Relaxed structures from a DFT study of these cases:
- W on Ga's site with added H near the interface of amorphous Al2O3 on β-Ga2O3(-201)
- W on Ga's site near the interface of amorphous Al2O3 on β-Ga2O3(-201)

They can include metastable forms and reference structures, such as a clean host or a free molecule. Learned potentials proposed many of the starting structures, and made any amorphous part.

A periodic cell (Al48Ga59HO162W, charge +2), relaxed in HSE06:
271
Lattice="10.5862 0 0 0.3246 10.5813 0 0 0 25.3893" pbc="T T T"
Al 0.465 9.943 0.021
Ga 5.971 8.688 0.113
Ga 3.678 6.659 0.211
Ga 9.879 2.259 0.346
Ga 7.833 0.151 0.413
Ga 1.689 4.236 0.437
O 3.374 4.858 0.818
O 5.445 6.948 0.772
O 7.606 9.084 1.024
O 0.987 2.674 1.081
O 6.212 4.018 1.148
O 0.401 5.517 1.069
O 4.766 9.954 1.097
O 9.593 0.473 1.171
O 3.886 1.911 1.232
O 8.394 6.135 1.161
O 6.651 1.435 1.254
O 2.615 7.688 1.287
O 10.487 8.495 1.31
O 1.847 10.429 1.314
O 8.827 3.385 1.421
Ga 6.454 5.889 1.999
Ga 4.34 3.762 2.071
Ga 3.217 9.278 2.143
Ga 2.076 1.601 2.221
Ga 1.038 7.187 2.23
Ga 8.69 8.028 2.17
Ga 5.069 0.794 2.398
Ga 7.27 2.903 2.46
Ga 9.381 4.948 2.468
Ga 10.842 10.11 2.615
O 4.939 5.313 3.113
O 7.118 7.363 3.139
O 2.765 3.211 3.158
O 3.316 0.384 3.288
O 5.506 2.526 3.325
O 9.894 6.715 3.255
O 7.67 4.636 3.355
O 2.066 6.038 3.437
O 4.278 8.194 3.422
O 1.482 8.83 3.4
O 9.256 9.451 3.446
O 0.623 1.076 3.48
O 6.445 10.261 3.509
O 8.312 1.776 3.603
O 10.517 3.94 3.582
Ga 3.782 6.497 3.931
Ga 5.985 8.536 3.987
Ga 7.789 0.105 4.128
Ga 10.003 2.267 4.12
Ga 1.659 4.359 4.051
Ga 3.198 0.506 5.134
Ga 9.76 6.878 5.112
Ga 5.383 2.64 5.173
Ga 7.571 4.759 5.192
Ga 1.381 8.946 5.225
O 4.887 0.962 5.721
O 9.264 5.215 5.745
O 7.066 3.088 5.766
O 0.842 7.284 5.758
O 3.054 9.431 5.766
O 1.506 4.485 5.934
O 3.668 6.596 5.863
O 8.613 8.042 5.946
O 5.861 8.696 5.884
O 7.684 0.254 5.979
O 2.075 1.698 5.966
O 9.873 2.385 5.98
O 4.238 3.826 5.96
O 6.424 5.942 5.959
O 10.802 10.15 5.991
Ga 0.5 1.135 6.947
Ga 2.686 3.235 6.948
Ga 4.862 5.375 6.921
Ga 1.908 6.225 6.934
Ga 7.054 7.486 6.929
Ga 4.102 8.335 6.917
Ga 9.221 9.588 6.948
Ga 6.254 10.472 6.944
Ga 8.111 2.018 6.986
Ga 10.302 4.138 6.963
O 9.309 0.775 7.99
O 6.556 1.429 8.005
O 0.917 2.898 7.972
O 8.748 3.558 8.011
O 3.111 5.026 7.995
O 0.372 5.652 8.03
O 5.273 7.114 7.968
O 2.524 7.761 7.978
O 7.449 9.225 7.973
O 4.72 9.874 7.966
O 1.529 0.085 8.218
O 3.723 2.19 8.218
O 5.881 4.326 8.242
O 8.072 6.427 8.223
O 10.239 8.533 8.211
Ga 3.243 0.492 8.715
Ga 9.771 6.849 8.742
Ga 1.357 8.978 8.682
Ga 5.414 2.632 8.758
Ga 7.587 4.749 8.758
Ga 9.172 0.902 9.83
Ga 0.768 3.029 9.81
Ga 3.041 5.08 9.832
Ga 5.186 7.248 9.814
Ga 7.337 9.365 9.819
O 0.277 1.356 10.4
O 2.474 3.426 10.365
O 6.866 7.687 10.411
O 9.016 9.808 10.411
O 4.692 5.592 10.467
O 3.119 0.603 10.593
O 8.025 2.095 10.649
O 7.506 4.869 10.648
O 9.72 6.978 10.637
O 4.016 8.432 10.598
O 1.219 9.053 10.574
O 6.181 10.559 10.62
O 5.281 2.78 10.656
O 10.235 4.222 10.652
O 2.062 6.144 11.069
Ga 1.317 0.286 11.599
Ga 6.475 1.504 11.646
Ga 3.498 2.31 11.553
Ga 8.682 3.621 11.642
Ga 5.79 4.503 11.62
Ga 2.43 7.999 11.575
Ga 10.055 8.73 11.637
Ga 4.658 9.952 11.62
Ga 0.193 5.748 11.711
Ga 7.897 6.636 11.671
O 3.932 4.016 12.528
O 1.978 1.78 12.606
O 2.844 9.641 12.631
O 10.69 10.26 12.606
O 4.715 1.19 12.693
O 6.356 6.045 12.657
O 8.528 8.158 12.657
O 9.684 2.538 12.846
O 6.884 3.302 12.753
O 9.116 5.408 12.762
O 0.681 7.499 12.804
O 5.695 8.878 12.846
O 7.496 0.431 12.852
O 1.264 4.556 12.866
O 3.471 7.133 12.991
W 2.94 5.4 13.249
Ga 9.195 0.855 13.36
Ga 0.792 2.879 13.424
Ga 7.371 9.335 13.436
Ga 5.276 7.224 13.541
H 4.48 5.437 13.972
Al 2.766 9.732 14.417
Al 4.667 1.174 14.495
Al 6.921 3.354 14.563
Al 9.086 5.512 14.591
Al 0.501 7.677 14.62
O 4.428 10.134 14.908
O 6.277 1.75 15.001
O 2.546 5.282 14.962
O 1.288 0.27 15.109
O 8.566 3.877 15.066
O 10.688 6.013 15.129
O 9.073 0.978 15.19
O 0.754 2.925 15.238
O 2.114 8.258 15.163
O 3.552 2.314 15.34
O 5.705 4.467 15.329
O 7.963 6.671 15.329
O 7.243 9.481 15.274
O 5.319 7.358 15.372
O 9.939 8.78 15.415
Al 1.845 1.698 16.012
Al 6.432 6.1 16.047
Al 7.282 0.681 16.149
Al 9.643 2.734 16.226
Al 4.303 3.683 16.226
Al 5.541 9.062 16.188
Al 10.462 10.368 16.204
Al 1.284 5.22 16.443
Al 8.437 8.302 16.466
O 5.607 0.136 17.046
O 7.967 2.292 17.032
Al 2.308 8.343 16.982
O 0.095 1.386 17.118
O 10.551 4.17 17.214
O 2.885 4.345 17.204
O 3.922 9.069 17.248
O 1.474 6.804 17.334
O 8.697 10.215 17.256
O 6.732 8.061 17.359
O 1.019 9.498 17.445
O 2.59 1.065 17.544
O 6.913 5.238 17.482
O 9.296 7.186 17.722
O 5.155 3.401 17.788
Al 4.069 0.145 17.93
Al 7.037 3.37 18.167
Al 1.053 0.455 18.309
Al 8.217 5.938 18.418
Al 3.838 4.17 18.718
Al 0.324 7.414 18.723
Al 7.817 0.489 18.876
Al 10.244 4.1 18.947
O 8.501 4.239 18.991
Al 6.624 8.256 19.148
O 6.691 1.872 19.204
O 4.184 5.604 19.64
O 10.711 5.742 19.568
O 2.099 7.907 19.594
O 4.362 0.468 19.66
O 4.914 8.373 19.703
O 7.563 9.601 19.73
O 0.485 2.854 19.849
O 7.481 6.798 19.758
O 9.189 0.659 19.892
O 3.447 2.98 19.947
O 10.307 8.576 19.937
O 1.191 0.162 19.964
Al 3.607 7.207 20.123
Al 5.226 2.073 20.256
Al 1.94 3.074 20.833
Al 4.418 9.739 20.806
Al 10.551 1.258 20.929
O 5.795 3.725 20.928
Al 1.24 9.098 20.858
Al 9.077 9.585 20.905
Al 5.027 5.309 21.336
Al 0.322 5.822 21.326
Al 7.986 6.492 21.437
O 1.656 4.658 21.676
O 9.241 5.231 21.842
O 4.096 6.868 21.792
O 2.923 9.415 21.762
O 8.659 8.024 21.945
O 10.615 10.228 21.932
O 5.405 1.477 21.952
O 1.581 1.821 21.957
O 0.919 7.324 22.001
O 6.401 6.234 22.093
O 5.552 9.324 22.078
O 9.508 2.202 22.237
O 8.155 10.549 22.318
Al 6.169 0.075 22.744
Al 5.602 3.131 22.746
O 4.28 4.396 22.737
Al 5.484 7.652 22.828
Al 8.893 3.721 22.904
Al 9.266 0.647 23.223
Al 2.648 4.756 23.172
O 7.188 3.687 23.468
Al 3.107 9.409 23.558
Al 1.738 1.719 23.683
Al 0.986 7.372 23.737
Al 8.63 8.292 23.692
O 6.919 7.97 23.988
O 3.054 0.53 24.096
O 2.056 3.408 24.149
O 2.204 6.133 24.211
O 9.873 7.039 24.242
O 4.27 8.16 24.181
O 1.531 8.952 24.263
O 0.238 1.028 24.36
O 5.266 2.418 24.392
O 9.742 4.143 24.414
O 9.416 9.731 24.406
O 6.199 10.503 24.495
O 8.262 1.676 24.677
Al 4.49 0.973 25.134
Al 6.814 2.874 25.129
Al 9.586 5.656 25.296

A periodic cell (Al48Ga59HO162W, charge +1, net moment 1 μB), relaxed in HSE06:
271
Lattice="10.5862 0 0 0.3246 10.5813 0 0 0 25.3893" pbc="T T T"
Al 0.461 9.939 0.023
Ga 5.968 8.687 0.116
Ga 3.673 6.659 0.213
Ga 9.874 2.255 0.348
Ga 7.831 0.148 0.416
Ga 1.685 4.236 0.439
O 3.371 4.856 0.815
O 5.443 6.945 0.77
O 7.604 9.08 1.024
O 0.984 2.67 1.077
O 0.396 5.516 1.066
O 4.763 9.954 1.099
O 9.59 0.47 1.173
O 3.883 1.91 1.233
O 6.205 4.016 1.15
O 8.39 6.133 1.159
O 6.649 1.434 1.255
O 2.61 7.69 1.285
O 10.486 8.494 1.308
O 1.845 10.428 1.312
O 8.816 3.385 1.412
Ga 6.451 5.887 2.002
Ga 4.338 3.761 2.071
Ga 3.213 9.277 2.15
Ga 2.074 1.6 2.221
Ga 1.036 7.189 2.236
Ga 8.688 8.026 2.173
Ga 5.066 0.794 2.404
Ga 7.266 2.901 2.465
Ga 9.375 4.948 2.468
Ga 10.841 10.109 2.618
O 2.76 3.212 3.15
O 4.934 5.312 3.109
O 7.114 7.362 3.136
O 3.314 0.386 3.288
O 5.503 2.525 3.324
O 9.89 6.716 3.252
O 7.663 4.636 3.351
O 2.068 6.033 3.424
O 4.282 8.19 3.412
O 1.482 8.832 3.4
O 9.253 9.451 3.441
O 0.621 1.077 3.475
O 6.448 10.258 3.504
O 8.317 1.771 3.595
O 10.517 3.933 3.566
Ga 3.78 6.497 3.935
Ga 5.984 8.535 3.993
Ga 7.789 0.104 4.134
Ga 10.004 2.266 4.126
Ga 1.655 4.358 4.051
Ga 3.196 0.513 5.139
Ga 9.754 6.878 5.117
Ga 5.381 2.642 5.177
Ga 7.563 4.763 5.192
Ga 1.382 8.949 5.233
O 4.892 0.959 5.71
O 9.263 5.207 5.721
O 0.845 7.278 5.735
O 3.063 9.431 5.745
O 7.07 3.083 5.751
O 4.234 3.829 5.946
O 1.499 4.482 5.921
O 6.416 5.949 5.949
O 3.668 6.599 5.851
O 8.61 8.048 5.941
O 5.863 8.699 5.881
O 7.688 0.255 5.979
O 2.072 1.704 5.963
O 9.876 2.383 5.979
O 10.799 10.155 5.985
Ga 4.853 5.38 6.922
Ga 1.899 6.229 6.934
Ga 7.052 7.487 6.937
Ga 4.099 8.341 6.918
Ga 6.256 10.475 6.947
Ga 0.502 1.134 6.96
Ga 8.112 2.017 6.988
Ga 2.683 3.244 6.953
Ga 10.297 4.139 6.96
Ga 9.226 9.586 6.962
O 2.519 7.778 7.942
O 9.313 0.777 7.991
O 6.551 1.436 7.993
O 0.92 2.902 7.976
O 8.742 3.56 7.994
O 3.105 5.024 7.971
O 0.35 5.655 7.993
O 5.269 7.117 7.963
O 7.453 9.232 7.97
O 4.719 9.883 7.957
O 1.537 0.073 8.206
O 3.721 2.19 8.21
O 5.884 4.325 8.219
O 8.081 6.423 8.201
O 10.253 8.524 8.208
Ga 3.243 0.494 8.722
Ga 1.365 8.971 8.718
Ga 5.411 2.639 8.757
Ga 7.586 4.752 8.75
Ga 9.774 6.846 8.762
Ga 9.186 0.908 9.841
Ga 0.786 3.037 9.824
Ga 2.979 5.143 9.822
Ga 5.171 7.25 9.822
Ga 7.336 9.37 9.825
O 0.295 1.36 10.393
O 2.486 3.464 10.382
O 4.657 5.592 10.45
O 6.86 7.691 10.385
O 9.02 9.813 10.402
O 3.124 0.616 10.592
O 5.3 2.771 10.637
O 7.509 4.86 10.625
O 9.663 6.986 10.638
O 3.995 8.437 10.584
O 1.222 9.102 10.591
O 6.176 10.554 10.628
O 8.037 2.096 10.654
O 10.242 4.223 10.652
O 1.835 6.309 10.684
Ga 3.518 2.314 11.542
Ga 1.325 0.287 11.615
Ga 6.477 1.508 11.649
Ga 8.686 3.642 11.648
Ga 5.803 4.522 11.602
Ga 2.4 7.931 11.562
Ga 4.64 9.938 11.627
Ga 0.244 5.771 11.681
Ga 7.918 6.655 11.66
Ga 10.053 8.748 11.653
O 4.061 3.962 12.546
O 1.98 1.821 12.597
O 6.377 6.076 12.597
O 2.853 9.639 12.636
O 10.687 10.288 12.612
O 4.715 1.191 12.698
O 6.902 3.311 12.749
O 8.513 8.183 12.653
O 9.696 2.561 12.843
O 9.137 5.41 12.761
O 0.647 7.535 12.774
O 7.494 0.43 12.85
O 1.32 4.661 12.878
O 3.385 7.002 12.905
O 5.656 8.859 12.853
Ga 9.191 0.881 13.356
Ga 0.801 2.964 13.39
Ga 7.334 9.333 13.425
W 3.115 5.222 13.473
Ga 5.195 7.178 13.503
H 4.709 5.55 14.02
Al 2.784 9.73 14.414
Al 4.663 1.204 14.505
Al 6.912 3.355 14.566
Al 9.133 5.496 14.586
Al 0.53 7.661 14.593
O 4.434 10.158 14.925
O 6.291 1.737 14.989
O 1.293 0.249 15.123
O 8.57 3.871 15.065
O 10.767 5.983 15.12
O 2.146 8.235 15.149
O 9.08 0.98 15.19
O 0.747 2.921 15.219
O 3.534 2.336 15.35
O 2.797 5.077 15.253
O 8.011 6.657 15.335
O 7.261 9.484 15.268
O 5.721 4.449 15.363
O 5.363 7.382 15.356
O 9.97 8.761 15.412
Al 1.843 1.7 16.004
Al 6.451 6.084 16.006
Al 7.293 0.672 16.131
Al 9.636 2.727 16.213
Al 4.146 3.816 16.212
Al 5.565 9.057 16.178
Al 10.482 10.36 16.186
Al 1.292 5.184 16.516
Al 8.456 8.294 16.453
O 7.962 2.283 17.042
Al 2.323 8.334 16.964
O 5.628 0.128 17.055
O 0.108 1.382 17.114
O 10.497 4.165 17.214
O 3.936 9.056 17.249
O 8.714 10.214 17.248
O 2.724 4.238 17.407
O 1.491 6.802 17.352
O 6.758 8.074 17.36
O 1.032 9.481 17.446
O 2.599 1.046 17.538
O 6.921 5.255 17.471
O 9.312 7.186 17.723
O 5.105 3.47 17.76
Al 4.082 0.138 17.919
Al 6.996 3.393 18.13
Al 1.07 0.443 18.295
Al 8.221 5.943 18.41
Al 0.329 7.419 18.721
Al 3.816 4.132 18.779
Al 7.8 0.511 18.851
Al 10.218 4.091 18.95
O 8.476 4.243 19.003
Al 6.628 8.262 19.138
O 6.655 1.893 19.185
O 10.703 5.737 19.568
O 2.097 7.903 19.623
O 4.365 0.45 19.66
O 4.17 5.582 19.683
O 4.918 8.351 19.712
O 7.552 9.617 19.725
O 7.487 6.807 19.754
O 9.159 0.672 19.897
O 0.47 2.859 19.865
O 10.303 8.582 19.935
O 1.172 0.169 19.958
O 3.465 2.94 20.017
Al 3.604 7.193 20.139
Al 5.221 2.064 20.273
Al 1.929 3.061 20.846
Al 4.417 9.725 20.8
Al 10.532 1.261 20.92
Al 1.233 9.104 20.855
Al 9.064 9.595 20.89
O 5.799 3.721 20.957
Al 0.321 5.816 21.322
Al 5.028 5.304 21.355
Al 7.986 6.494 21.427
O 1.655 4.653 21.681
O 9.238 5.231 21.845
O 4.094 6.868 21.813
O 2.919 9.421 21.764
O 8.654 8.027 21.94
O 10.605 10.232 21.928
O 5.406 1.47 21.966
O 1.561 1.811 21.968
O 0.909 7.316 22.006
O 6.405 6.237 22.094
O 5.546 9.321 22.083
O 9.494 2.202 22.241
O 8.149 10.542 22.326
Al 6.164 0.068 22.75
Al 5.602 3.128 22.757
O 4.284 4.403 22.764
Al 5.484 7.651 22.832
Al 8.886 3.724 22.905
Al 9.261 0.644 23.223
Al 2.647 4.756 23.176
O 7.186 3.689 23.483
Al 3.104 9.409 23.557
Al 1.732 1.716 23.69
Al 0.979 7.37 23.738
Al 8.627 8.294 23.685
O 6.918 7.971 23.99
O 3.051 0.529 24.101
O 2.054 3.406 24.151
O 2.198 6.133 24.214
O 9.867 7.04 24.243
O 4.268 8.164 24.188
O 1.527 8.95 24.261
O 0.233 1.025 24.364
O 5.267 2.412 24.4
O 9.742 4.144 24.412
O 9.415 9.728 24.407
O 6.195 10.498 24.5
O 8.259 1.67 24.679
Al 4.488 0.968 25.14
Al 6.814 2.871 25.139
Al 9.582 5.655 25.295

A periodic cell (Al48Ga59HO162W, net moment 2 μB), relaxed in HSE06:
271
Lattice="10.5862 0 0 0.3246 10.5813 0 0 0 25.3893" pbc="T T T"
Al 0.463 9.938 0.024
Ga 5.968 8.687 0.116
Ga 3.674 6.66 0.215
Ga 9.873 2.256 0.348
Ga 7.832 0.148 0.418
Ga 1.685 4.237 0.437
O 3.372 4.857 0.814
O 5.445 6.944 0.769
O 7.606 9.08 1.023
O 0.984 2.67 1.073
O 0.397 5.517 1.064
O 4.763 9.955 1.099
O 9.591 0.47 1.172
O 3.882 1.91 1.233
O 6.204 4.018 1.152
O 8.39 6.133 1.159
O 6.649 1.435 1.256
O 2.609 7.693 1.284
O 10.487 8.495 1.309
O 1.846 10.428 1.311
O 8.811 3.388 1.408
Ga 6.449 5.888 2.007
Ga 4.337 3.763 2.074
Ga 2.073 1.602 2.223
Ga 1.036 7.191 2.241
Ga 8.688 8.027 2.176
Ga 3.212 9.278 2.155
Ga 5.064 0.795 2.41
Ga 7.264 2.903 2.471
Ga 9.373 4.95 2.472
Ga 10.841 10.11 2.619
O 2.756 3.215 3.145
O 4.932 5.315 3.108
O 7.113 7.365 3.134
O 3.312 0.388 3.289
O 5.5 2.528 3.324
O 9.889 6.718 3.252
O 7.66 4.639 3.351
O 2.071 6.031 3.418
O 4.286 8.187 3.406
O 1.482 8.834 3.401
O 9.252 9.454 3.438
O 0.619 1.08 3.47
O 6.452 10.255 3.497
O 8.32 1.768 3.588
O 10.519 3.93 3.557
Ga 3.78 6.498 3.943
Ga 5.984 8.536 4.001
Ga 7.789 0.105 4.139
Ga 10.003 2.267 4.131
Ga 1.655 4.359 4.056
Ga 3.193 0.519 5.146
Ga 9.751 6.881 5.124
Ga 5.375 2.648 5.183
Ga 7.557 4.767 5.199
Ga 1.38 8.952 5.24
O 4.895 0.958 5.696
O 7.071 3.081 5.736
O 9.263 5.204 5.707
O 0.847 7.277 5.723
O 3.066 9.43 5.733
O 3.666 6.604 5.849
O 4.225 3.839 5.936
O 1.496 4.485 5.918
O 6.41 5.957 5.943
O 8.604 8.052 5.938
O 5.862 8.703 5.882
O 7.687 0.257 5.978
O 2.064 1.713 5.954
O 9.871 2.385 5.978
O 10.795 10.159 5.981
Ga 4.848 5.385 6.931
Ga 1.895 6.232 6.939
Ga 7.049 7.489 6.949
Ga 4.097 8.35 6.927
Ga 0.5 1.14 6.969
Ga 8.106 2.022 6.994
Ga 2.678 3.252 6.962
Ga 10.289 4.142 6.966
Ga 9.224 9.588 6.971
Ga 6.253 10.482 6.952
O 2.511 7.789 7.927
O 4.711 9.898 7.946
O 9.311 0.778 7.991
O 6.544 1.444 7.98
O 0.911 2.905 7.972
O 8.728 3.569 7.982
O 3.101 5.031 7.969
O 0.341 5.662 7.979
O 5.267 7.125 7.963
O 7.451 9.235 7.971
O 1.543 0.073 8.195
O 3.726 2.188 8.189
O 5.884 4.323 8.203
O 8.086 6.417 8.194
O 10.256 8.517 8.199
Ga 3.241 0.504 8.743
Ga 1.363 8.976 8.726
Ga 5.406 2.643 8.767
Ga 7.577 4.754 8.772
Ga 9.774 6.843 8.782
Ga 9.19 0.906 9.85
Ga 0.774 3.05 9.832
Ga 2.968 5.154 9.835
Ga 5.166 7.258 9.835
Ga 7.337 9.368 9.835
O 0.3 1.362 10.381
O 2.48 3.467 10.357
O 4.648 5.601 10.445
O 6.864 7.685 10.374
O 9.028 9.805 10.393
O 3.994 8.477 10.547
O 3.124 0.645 10.599
O 8.038 2.095 10.643
O 5.31 2.759 10.627
O 10.209 4.237 10.616
O 7.485 4.856 10.632
O 1.809 6.342 10.634
O 9.657 6.984 10.645
O 1.22 9.117 10.588
O 6.179 10.557 10.619
Ga 2.405 7.944 11.534
Ga 1.327 0.311 11.629
Ga 6.475 1.514 11.645
Ga 3.51 2.359 11.582
Ga 8.675 3.648 11.65
Ga 4.637 9.962 11.636
Ga 5.758 4.518 11.655
Ga 0.254 5.76 11.693
Ga 7.913 6.647 11.669
Ga 10.054 8.747 11.667
O 4.097 3.917 12.545
O 1.968 1.833 12.609
O 6.376 6.085 12.597
O 8.504 8.189 12.648
O 2.852 9.67 12.631
O 10.682 10.3 12.606
O 4.722 1.168 12.704
O 6.917 3.296 12.75
O 7.501 0.433 12.841
O 9.701 2.571 12.831
O 9.116 5.409 12.762
O 0.632 7.55 12.77
O 5.657 8.864 12.845
O 1.278 4.681 12.853
O 3.383 7.083 12.868
Ga 9.195 0.899 13.351
Ga 0.808 3.017 13.385
Ga 7.329 9.34 13.419
W 3.165 5.292 13.484
Ga 5.176 7.183 13.504
H 4.726 5.621 14.068
Al 2.791 9.712 14.408
Al 4.665 1.192 14.51
Al 6.911 3.341 14.561
Al 9.142 5.481 14.585
Al 0.537 7.64 14.586
O 4.439 10.142 14.933
O 6.298 1.721 14.989
O 1.295 0.213 15.141
O 8.569 3.857 15.069
O 0.183 5.974 15.126
O 2.155 8.214 15.145
O 9.081 0.969 15.189
O 0.73 2.877 15.215
O 2.81 4.979 15.317
O 8.019 6.644 15.339
O 7.272 9.484 15.266
O 3.535 2.298 15.372
O 5.728 4.432 15.354
O 5.391 7.396 15.367
O 9.978 8.747 15.41
Al 1.848 1.681 15.998
Al 6.448 6.056 15.973
Al 7.306 0.659 16.121
Al 9.645 2.712 16.207
Al 4.087 3.838 16.192
Al 5.579 9.051 16.183
Al 10.493 10.345 16.176
Al 8.46 8.282 16.443
Al 1.326 5.151 16.501
Al 2.335 8.312 16.953
O 5.635 0.122 17.063
O 0.105 1.356 17.122
O 7.966 2.265 17.054
O 10.492 4.152 17.201
O 8.721 10.207 17.249
O 3.942 9.042 17.26
O 1.508 6.784 17.356
O 6.777 8.09 17.371
O 2.596 1.023 17.543
O 2.674 4.186 17.478
O 6.917 5.258 17.462
O 1.034 9.447 17.456
O 5.095 3.482 17.747
O 9.319 7.183 17.722
Al 4.085 0.129 17.915
Al 6.986 3.397 18.11
Al 1.073 0.415 18.288
Al 8.219 5.944 18.396
Al 0.336 7.419 18.703
Al 7.801 0.522 18.833
Al 3.817 4.118 18.785
Al 10.221 4.092 18.933
O 8.476 4.247 18.995
Al 6.639 8.268 19.136
O 6.649 1.901 19.184
O 10.706 5.736 19.564
O 2.105 7.898 19.639
O 4.368 0.443 19.662
O 4.178 5.569 19.695
O 7.493 6.808 19.75
O 4.928 8.342 19.721
O 7.553 9.628 19.728
O 9.151 0.674 19.9
O 0.463 2.863 19.873
O 10.307 8.578 19.934
O 1.168 0.166 19.958
O 3.482 2.933 20.041
Al 3.613 7.184 20.138
Al 5.224 2.061 20.278
Al 1.93 3.059 20.841
Al 4.418 9.717 20.798
Al 10.529 1.264 20.912
Al 1.236 9.1 20.85
Al 9.066 9.598 20.879
O 5.81 3.718 20.975
Al 0.325 5.814 21.313
Al 5.035 5.3 21.36
Al 7.992 6.493 21.419
O 1.661 4.652 21.68
O 9.241 5.231 21.847
O 4.098 6.866 21.819
O 2.919 9.423 21.767
O 8.655 8.027 21.937
O 10.605 10.233 21.927
O 5.409 1.469 21.973
O 1.56 1.812 21.967
O 0.907 7.311 22.009
O 6.411 6.238 22.094
O 5.543 9.321 22.088
O 9.492 2.202 22.244
O 8.149 10.536 22.333
Al 6.165 0.066 22.751
Al 5.606 3.128 22.761
O 4.291 4.406 22.776
Al 5.486 7.649 22.831
Al 8.888 3.726 22.905
Al 9.265 0.641 23.219
Al 2.65 4.757 23.174
O 7.191 3.691 23.492
Al 3.105 9.408 23.556
Al 1.733 1.716 23.687
Al 0.978 7.368 23.738
Al 8.628 8.298 23.679
O 6.919 7.972 23.99
O 3.052 0.529 24.103
O 2.056 3.406 24.15
O 2.197 6.132 24.216
O 9.865 7.041 24.245
O 4.269 8.163 24.19
O 1.528 8.948 24.262
O 0.235 1.024 24.363
O 5.27 2.411 24.405
O 9.745 4.145 24.412
O 9.419 9.727 24.408
O 6.196 10.497 24.502
O 8.26 1.669 24.681
Al 4.489 0.967 25.143
Al 6.817 2.871 25.145
Al 9.582 5.655 25.296
